DFT results

According to r2SCAN+rVV10, TiN(100) deposited on AgCl(100) has a shortest distance across of 2.53 Å and an interface dipole of -1.81 eV.
According to r2SCAN+rVV10, Hf3Ge2(110) deposited on GeS(001) has a shortest distance across of 2.53 Å and an interface dipole of -0.187 eV.
At the r2SCAN+rVV10 level, Rb2PtCl6(110) deposited on InP(110) shows a work of separation of 0.368 J/m², a shortest distance across of 2.10 Å and an interface dipole of 0.468 eV.
At the r2SCAN+rVV10 level, CaSb2O6(10-11) deposited on Ge(111) shows a work of separation of 1.52 J/m², a shortest distance across of 1.77 Å and an interface dipole of 0.402 eV.
According to r2SCAN+rVV10, ThTe(100) deposited on Ca3Ti2O7(100) (remark: this method failed a lab check: work of separation) has a work of separation of 2.35 J/m².
At the r2SCAN+rVV10 with HSE06 band edges level, Fm-3m Au(111) on P63/m Sr3GaN3(0001) (remark: this method failed a lab check: a barrier's change between two metals on one substrate) shows an electron barrier of 0.0222 eV and a hole barrier of 1.40 eV.
At the r2SCAN+rVV10 with HSE06 band edges level, SiO2(101) [I-42d]/InF3(0001) shows a valence offset (film less substrate) of 2.40 eV and a conduction offset (film less substrate) of 3.79 eV.
At the r2SCAN+rVV10 level, TaS2(0001) deposited on Si(111) shows a shortest distance across of 2.25 Å.
At the r2SCAN level, the GaN–amorphous Al0.8B0.2O1.5 interface (remark: a learned potential made the glass) shows an insulator density of 2.67 g/cm³ and an insulator's optical permittivity of 2.52.
According to r2SCAN+rVV10 with HSE06 band edges, monolayer GeS on IrO2(110) (remark: the sheet didn't stay whole; this method failed a lab check: a barrier's change between two contacts, against spectra) has an electron barrier of 1.49 eV and a hole barrier of 0.911 eV.
At the r2SCAN+rVV10 level, P6/mmm YCu5(10-10) on Im-3m Cr(110), fit 2 shows a work of separation of 3.38 J/m², a shortest distance across of 2.38 Å and a contact potential of -0.390 eV.
At the r2SCAN+rVV10 level, BaZrN2 (P4/nmm) shows a strain at the best match to Si(001) that keeps its symmetry of 7.6 %, a strain at the best simple match to Si(001) that keeps its symmetry of 7.62 % and a strain at the best simple match to Si(001) of 7.6 %.
At the r2SCAN+rVV10 with HSE06 band edges level, La2O2Se(01-11)/MgGeAs2(110) shows a valence offset (film less substrate) of -1.18 eV and a conduction offset (film less substrate) of 0.570 eV.
According to r2SCAN+rVV10 with HSE06 band edges, a PtCoO2(01-12) contact on YPO4(100) (remark: this method failed a lab check: a barrier's change between two metals on one substrate) has an electron barrier of 4.39 eV and a hole barrier of 3.48 eV.
At the r2SCAN+rVV10 level, Zr(0001) deposited on LaYO3(100) shows a shortest distance across of 2.06 Å and an interface dipole of 2.59 eV.
According to r2SCAN+rVV10, ZrN(100) deposited on NiSi(001) has a work of separation of 2.26 J/m², a shortest distance across of 1.87 Å and a contact potential of -2.43 eV.
According to r2SCAN+rVV10, HfIr3(100) deposited on CoSi(100) has a work of separation of 4.68 J/m², a shortest distance across of 2.25 Å and a contact potential of 0.534 eV.
At the r2SCAN+rVV10 with HSE06 band edges level, Ge(111)/K2O(111) shows a valence offset (film less substrate) of 0.861 eV and a conduction offset (film less substrate) of -1.68 eV.
At the r2SCAN+rVV10 level, InOBr/PdSe2 bilayer shows a binding energy of 10.5 meV/Å², a spacing of 3.37 Å and an interface dipole of -0.0578 eV.
At the r2SCAN+rVV10 level, C2/c Y2SiO5(10-1) on P4/nmm PrOI(001) shows a work of separation of 0.249 J/m², a shortest distance across of 3.19 Å and an interface dipole of 0.649 eV.
According to r2SCAN+rVV10, PrB6(111) deposited on GaPO4(0001) has a shortest distance across of 1.56 Å and an interface dipole of -0.928 eV.
According to r2SCAN+rVV10, Cmcm CrB(010) on I-42m V3S(110) has a work of separation of 3.87 J/m², a shortest distance across of 2.17 Å and a contact potential of 0.486 eV.
According to r2SCAN+rVV10, Ti3AlN(110) deposited on NdGa2(10-11), coincidence cell 2 has a work of separation of 2.88 J/m², a shortest distance across of 2.66 Å and a contact potential of -0.467 eV.
At the r2SCAN+rVV10 level, CuS(0001) deposited on GeSb2Te4(0001) shows a shortest distance across of 2.67 Å.
According to r2SCAN+rVV10, Si(110) deposited on PrAlO3(10-14) has a work of separation of 1.90 J/m², a shortest distance across of 1.76 Å and an interface dipole of 1.61 eV.
At the r2SCAN+rVV10 with HSE06 band edges level, HoN(100)/rhombohedral Al2O3(0001) (remark: 4f levels left out) shows a valence offset (film less substrate) of 4.00 eV and a conduction offset (film less substrate) of -3.37 eV.
At the r2SCAN level, amorphous ZrO2 covered by CuZr (remark: a learned potential made the glass; this method failed a lab check: effective work function on HfO₂) shows an effective work function of 3.81 eV.
According to r2SCAN+rVV10, RuSi(110) deposited on YPtSb(110) has a work of separation of 3.04 J/m², a shortest distance across of 2.42 Å and an interface dipole of 1.80 eV.
At the r2SCAN+rVV10 level, P4/nmm InBi(102) on 4H SiC(11-20) (remark: this method failed a lab check: work of separation) shows a work of separation of 1.39 J/m².
At the r2SCAN level, TaCo4Al3 (I4/mmm) shows a volume of 12.2 Å³ per atom.
At the r2SCAN+rVV10 level, Hf5Si3(10-10) deposited on CuS(0001), coincidence cell 2 shows a work of separation of 4.16 J/m², a shortest distance across of 2.30 Å and a contact potential of -0.0865 eV.
At the r2SCAN+rVV10 level, FeSn(10-10) deposited on Xe(100) (remark: this method failed a lab check: work of separation) shows a work of separation of 0.168 J/m².